Calculated properties

SrPt(SO4)2 in #12 was studied in r2SCAN meta-GGA, where its average atomic basin volume of strontium from Bader analysis equals 17.1 Å³, its average atomic basin volume of platinum from Bader analysis equals 23.1 Å³, its average atomic basin volume of sulfur from Bader analysis equals 3.5 Å³ and its average atomic basin volume of oxygen from Bader analysis equals 15.2 Å³.
Within r2SCAN meta-GGA, Zr2CoPdCu in #11 is found to have an average atomic basin volume of zirconium from Bader analysis of 14.6 Å³, an average atomic basin volume of cobalt from Bader analysis of 15.8 Å³, an average atomic basin volume of palladium from Bader analysis of 23.0 Å³ and an average atomic basin volume of copper from Bader analysis of 15.1 Å³.
CsLa2AgSe4 in #63 was studied in r2SCAN+rVV10, where its average atomic basin volume of cesium from Bader analysis equals 36.2 Å³, its average atomic basin volume of silver from Bader analysis equals 21.6 Å³, its average atomic basin volume of lanthanum from Bader analysis equals 22.5 Å³ and its average atomic basin volume of selenium from Bader analysis equals 36.5 Å³.
CrTeCl in #156 was studied in r2SCAN+rVV10, where its average atomic basin volume of chromium from Bader analysis equals 11.4 Å³, its average atomic basin volume of tellurium from Bader analysis equals 34.4 Å³ and its average atomic basin volume of chlorine from Bader analysis equals 27.5 Å³.
Within r2SCAN+rVV10, Na2Ba2BiSb in #187 is found to have an average atomic basin volume of sodium from Bader analysis of 10.9 Å³, an average atomic basin volume of barium from Bader analysis of 32.2 Å³, an average atomic basin volume of bismuth from Bader analysis of 63.4 Å³ and an average atomic basin volume of antimony from Bader analysis of 61.8 Å³.
CaSc2Zr3N6 in C2/m was studied in r2SCAN meta-GGA, where its average atomic basin volume of calcium from Bader analysis equals 10.6 Å³, its average atomic basin volume of scandium from Bader analysis equals 9.2 Å³, its average atomic basin volume of zirconium from Bader analysis equals 11.1 Å³ and its average atomic basin volume of nitrogen from Bader analysis equals 13.9 Å³.
Sc2IrAl3 in #166 was studied in r2SCAN meta-GGA, where its average atomic basin volume of scandium from Bader analysis equals 11.8 Å³, its average atomic basin volume of iridium from Bader analysis equals 36.0 Å³ and its average atomic basin volume of aluminum from Bader analysis equals 14.2 Å³.
C9H18ClNO2 in #4 was studied in r2SCAN+rVV10, where its average atomic basin volume of carbon from Bader analysis equals 7.8 Å³, its average atomic basin volume of hydrogen from Bader analysis equals 5.9 Å³, its average atomic basin volume of oxygen from Bader analysis equals 16.0 Å³, its average atomic basin volume of nitrogen from Bader analysis equals 12.6 Å³ and its average atomic basin volume of chlorine from Bader analysis equals 33.9 Å³.
Sc2PBr2 in #164 was studied in r2SCAN+rVV10, where its average atomic basin volume of scandium from Bader analysis equals 10.8 Å³, its average atomic basin volume of phosphorus from Bader analysis equals 27.1 Å³ and its average atomic basin volume of bromine from Bader analysis equals 33.7 Å³.
ZrCu4Zn8 in #139 was studied in r2SCAN meta-GGA, where its average atomic basin volume of zirconium from Bader analysis equals 15.6 Å³, its average atomic basin volume of copper from Bader analysis equals 12.9 Å³ and its average atomic basin volume of zinc from Bader analysis equals 13.9 Å³.
Within r2SCAN meta-GGA, Ti2Pd9Ag in #123 is found to have an average atomic basin volume of titanium from Bader analysis of 9.5 Å³, an average atomic basin volume of palladium from Bader analysis of 16.2 Å³ and an average atomic basin volume of silver from Bader analysis of 15.4 Å³.
Ti2AgN in R-3m was studied in r2SCAN meta-GGA, where its average atomic basin volume of titanium from Bader analysis equals 10.3 Å³, its average atomic basin volume of silver from Bader analysis equals 22.3 Å³ and its average atomic basin volume of nitrogen from Bader analysis equals 11.4 Å³.
Within r2SCAN meta-GGA, Sc5Al2As in I4/mcm is found to have an average atomic basin volume of scandium from Bader analysis of 14.1 Å³, an average atomic basin volume of aluminum from Bader analysis of 30.6 Å³ and an average atomic basin volume of arsenic from Bader analysis of 32.7 Å³.
Within r2SCAN meta-GGA, Zr6VAs2 in #189 is found to have an average atomic basin volume of zirconium from Bader analysis of 17.8 Å³, an average atomic basin volume of vanadium from Bader analysis of 21.9 Å³ and an average atomic basin volume of arsenic from Bader analysis of 25.8 Å³.
ScHfTi in #187 was studied in r2SCAN meta-GGA, where its average atomic basin volume of scandium from Bader analysis equals 13.8 Å³, its average atomic basin volume of hafnium from Bader analysis equals 26.5 Å³ and its average atomic basin volume of titanium from Bader analysis equals 22.4 Å³.
Within r2SCAN meta-GGA, Sm-type Tm is found to have an average atomic basin volume of thulium from Bader analysis of 30.1 Å³.